First-principles data

## TlGaSSe (P63mc, hexagonal), uniaxial strain ∥ [11-20]: +3.6%
PET-OMat-S+D3(BJ) (machine-learned potential) results
elastic strain energy: 5.273 meV atom⁻¹
uniaxial stress (+ tensile, − compressive): 1.755 GPa

## stannite Ag2ZnSiSe4 (I-42m), -1.5% biaxial strain in the (001) plane
HSE06 results
computed minimum direct band gap: 1.558 eV
elastic strain energy: 2.276 meV atom⁻¹
mean in-plane stress (negative in compression): -0.980 GPa

## Nb2V6SiGe3 (C2)
r2SCAN results
remark: doubtful: it includes the strain energy of another functional's geometry
ΔE_f: -0.3 eV atom⁻¹

## VHfS2Se2 (C2/m, monoclinic)
rev-vdW-DF2 results
V/N: 21 Å3/atom

## AsOF (P21, monoclinic), (010) biaxial strain, ε = -0.5%
AK13 results
m_e*: 1.44 m_0

## TaCr3Al2C2 (P3m1)
r2SCAN+rVV10 results
computed energy band gap: 0.0 eV

## Ir2Sb3N (P21)
r2SCAN results
volumetric mass density: 10.12 g/cm3
mean nearest-neighbor separation: 2.315 Å
lattice parameter along the a axis: 5.930 Å
cell parameter along the b axis: 5.577 Å
lattice constant c: 7.965 Å
β (conventional cell): 107.9 deg

## TiAlCu3 (R-3m, rhombohedral), R-3m-type order, 37% pairs of dissimilar atoms
PBEsol results
remark: doubtful: a label or description may not fit the structure that was computed
total energy with respect to the R3m configuration with 57% unlike-atom pairs: 30.39 meV atom⁻¹

## β-aluminum titanate (Cmcm, orthorhombic), (001) biaxial strain, ε = -2.4%
rigid-ion Morse (force field) results
remark: doubtful: it relaxed to a cell whose proportions differ from the given one's by over 8%
elastic strain energy: 15.62 meV atom⁻¹
mean in-plane stress (negative in compression): -10.48 GPa

## Li3VO4 (I4/mmm)
LDA results
remark: doubtful: it includes the strain energy of another functional's geometry
ΔE_f: -2.4 eV atom⁻¹

## Hg3S2Te (P63mc)
Stillinger-Weber (force field) results
remark: without LO-TO splitting
top zone-centre optical mode: 338 cm-1

## tin monosulfide (SnS) (Imm2, orthorhombic)
LDA results
remark: doubtful: it includes the strain energy of another functional's geometry
ΔE_f: -0.6 eV atom⁻¹
expt.: SnS (Pnma): formation enthalpy = -100 kJ/mol, or -0.518 eV/atom (298 K)

## Ca6Y2O (Fm-3m, cubic)
PET-OMat-S (machine-learned potential) results
remark: without LO-TO splitting
top zone-centre optical mode: 219 cm-1

## CaVNO2 (I4/mcm)
PBEsol results
V/N: 10 Å3/atom

## PbZn3S4 (R3m, rhombohedral)
LDA results
remark: doubtful: it includes the strain energy of another functional's geometry
ΔE_f: -0.6 eV atom⁻¹

## RbBrCl2 (R-3m, rhombohedral)
HSE06 results
computed minimum direct band gap: 4.067 eV
directional harmonic mean hole mass ⟨1/m_h*⟩⁻¹: 2.300 m_0

## Rh2Pd2SbAs (P4mm, tetragonal)
PBEsol results
remark: doubtful: the cell is unstable against strain in DFT
elastic stiffness coefficient c11: 222.1 GPa
elastic stiffness coefficient c12: 135.7 GPa
elastic stiffness coefficient c13: 132.4 GPa
elastic stiffness coefficient c33: 295.3 GPa
elastic stiffness coefficient c44: -30.30 GPa

## TaFe2Al (P4/mmm)
TPSS results
computed energy band gap: 0.0 eV

## Ag2InSbSe4 (Aem2, orthorhombic)
r2SCAN results
computed energy band gap: 1.4 eV

## carbon ditelluride (CTe2) (Pbcn, orthorhombic)
r2SCAN+D3(BJ) results
V/N: 35 Å3/atom

## NaCaLuH6 (P-6), +1.6% biaxial strain in the (11-20) plane
PET-OMat-S+D3(BJ) (machine-learned potential) results
elastic strain energy: 1.927 meV atom⁻¹
mean in-plane stress (negative in compression): 1.870 GPa

## K2TlInSb2 (Cm, monoclinic)
HSE06 results
volumetric mass density: 4.727 g/cm3
mean nearest-neighbor separation: 3.099 Å
lattice parameter along the a axis: 11.75 Å
cell parameter along the b axis: 4.704 Å
lattice constant c: 8.277 Å
β (conventional cell): 100.2 deg

## Mg2ScSbN4 (Pmn21, orthorhombic)
PBEsol results
m_e*: 0.44 m_0

## Ba4AsI5 (Immm, orthorhombic)
HSE06 results
computed minimum direct band gap: 2.252 eV